{"compound": "alpha-germanium", "system": "(V_Ge–As_Ge) defect complex, at the measured lattice, charge 0, spin 1/2, about Cs symmetry, nucleus: Ge with 3 Ge at 2.47 to 2.55 Å, 3.52 Å from the atom with the most spin, mean of 2 alike", "method": "HSE06", "remark": "probably depends on the cell's size; sensitive to the k-mesh; the isotropic part lacks core polarization", "⁷³Ge isotropic HF parameter a [MHz]": -34.1, "⁷³Ge anisotropic hf coupling A_aniso (A∥ = A_iso + 2A_aniso) [MHz]": -1.93}